## Rb3LiBr4 (R-3c), element: Li
the Bethe-Salpeter equation for an X-ray absorption spectrum (on r2SCAN's bands) results
BSE absorption cross-section at the first Li K-edge peak: 7.50 Mb